Computed values

formula & space group & system & method & remark & result \\
\hline
Sc2IrCoGa4 & Amm2 & (010) surface, 6.1 Å film & HISS & - & workfunction 4.4 eV \\
Mn2NiAl3(110) slab & #123 & 5.9 Å slab & PBEsol & - & total magnetic moment per atom 0.9 μ_B/atom \\
Sr2ZnSeO6 & Fm-3m & - & HSE06 & - & formation energy -1.9 eV atom⁻¹ \\
HfTa5C6 & #164 & neutral V_{C} (site 2 of 3), 48-atom cell, μi = μi(pure element) & HSE06 & doubtful: it includes the strain energy of another functional's geometry & formation energy E_f 0.5 eV \\
In6Al5GeP10Sb2 & #156 & middle impurity pair & HSE06 & - & density of electronic states g(E) within roughly 0.4 eV on either side of the Fermi level 0.097 states/eV per atom \\
TiZn3 & #194 & - & r²SCAN & - & formation energy -0.2 eV atom⁻¹ \\
MgPt4Ni3Pd & #42 & - & PBEsol & - & K0 208 GPa \\
TiCuAl & #187 & - & HSE06 & doubtful: it includes the strain energy of another functional's geometry & formation energy -0.3 eV atom⁻¹ \\
SrCaZn2As3 & P-1 & neutral Zn-on-Ca antisite, 28-atom cell, from the pure elements & r2SCAN+SOC & doubtful: it includes the strain energy of another functional's geometry & formation energy E_f 3.4 eV \\
Y2ZrO5 & #15 & neutral V_{O} (site 3 of 3), 32-atom cell, μi = μi(pure element) & r2SCAN+D3(BJ) & - & formation energy E_f 7.2 eV \\
Na4CoO4 & #2 & N_{O} (site 4 of 4), 1 of 16 replaced & HSE06 & not the ground state; doubtful: two programs disagree under PBEsol & calculated widest band gap in the vicinity of the Fermi level 2.387 eV; total spin moment ms of the cell 19 μB \\
Tl4InI5 & - & (010) film, about 10 Å thick, with Au for the outermost In & HSE06 & - & calculated lowest direct band-gap energy E_dir 1.973 eV \\
FeCo3Ni8 & P-31m & (10-10) surface, 11.0 Å film & LDA & - & workfunction 4.3 eV \\
MgSc5Ir4(110) slab & #123 & 8.9 Å slab & r2SCAN+D3(BJ) & - & density of electronic states g(E) within roughly 0.2 eV on either side of the Fermi level 0.692 states/eV per atom \\
ordered SnS0.5Te0.5 & #26 & - & HISS & - & calculated energy gap 0.7 eV \\
yttrium(III) iodide (YI3) & - & La_{Y} in a sheet, 1 of 8 replaced & HSE06 & - & conduction band minimum below the vacuum level 3.1 eV \\
Pt3AgCu8 & #12 & - & vdW-DF2 & - & density of electronic states g(E) within roughly 0.4 eV on either side of the Fermi level 0.384 states/eV per atom \\
Pt3SeS5 & #8 & two-dimensional crystal, number of layers: 2 & mTASK & doubtful & harmonic average of the effective mass of holes over crystal directions 0.792 m_0 \\
Tl2MnSnCl6(11-20) slab & #148 & 11.1 Å slab & r²SCAN & not the ground state; doubtful: the result may have an error that comes from the set-up or the analysis & maximum spin magnetic moment on a single atom 4.504 μB \\
Zr2N2O(100) slab & #139 & 10.0 Å slab & HSE06 & - & surface energy 1.1 J m⁻² \\
silver(I) carbonate (Ag2CO3) & #11 & Ru_{Ag}, 1 of 12 replaced & r²SCAN & - & total spin moment ms of the cell 3 μB \\
chalcopyrite CuInS2 & I-42d & Ti substituting for Cu, 10% Ti & AM05 & doubtful: the moment doesn't fit the electron count, so bands are partly filled on this k-mesh & total spin moment ms of the cell 2.037 μB; maximum spin magnetic moment on a single atom 1.481 μB \\
Pu3Al & #99 & - & PBEsol & - & cell length a 4.559 Å; unit-cell parameter c 3.757 Å \\
ScAgSn(10-10) slab & #186 & 7.9 Å slab & PBEsol & - & surface energy 1.4 J m⁻² \\
Mg3NiIn3Ge2(10-10) slab & #189 & 18.8 Å slab & OFR2 & - & workfunction 4.0 eV \\
Zr2Ta3C5 & R-3m & O substituting for C (site 3 of 3), 6.67% O & HSE06 & - & density of electronic states g(E) within roughly 0.4 eV on either side of the Fermi level 0.188 states/eV per atom \\
hexagonal gallium(III) phosphide & - & Se_{Ga}, 4.17% Se doping & r²SCAN & - & total spin moment ms of the cell 1 μB; maximum spin magnetic moment on a single atom 0.201 μB \\
Nb2NiGe2 & C2/m & (100) surface, 8.6 Å film & r2SCAN+rVV10 & - & density of electronic states g(E) within roughly 0.2 eV on either side of the Fermi level 0.567 states/eV per atom \\
Ru2IrSi3 & P4/mmm & (101) surface, 11.2 Å film & HSE06 & - & density of electronic states g(E) within roughly 0.2 eV on either side of the Fermi level 0.157 states/eV per atom \\
HfTi4MoSi4 & #83 & - & SCAN & doubtful: it includes the strain energy of another functional's geometry & formation energy -0.7 eV atom⁻¹ \\
InGaAl2B2Sb6 & P1 & - & WC & doubtful: it includes the strain energy of another functional's geometry & enthalpy of mixing ΔH_mix from the Cm end members GaAlBSb3 and InAlBSb3 1.597 meV/atom \\
BeTlCl3(110) slab & #12 & 13.5 Å slab & LDA & - & E_vac − E_VBM 6.9 eV \\